Computed values

* cubic V2GaSn (Fm-3m): DFT (r2SCAN) net spin moment 0.00 μB per atom